Simulation summary

At the rSCAN level, Mg₂Hg₄SeS₅ (Cm, monoclinic) (remark: doubtful: it includes the strain energy of another functional's geometry) shows an energy of mixing from MgHg2S3 and MgHg2Se3 in the Imm2 structure of 7.332 meV/atom.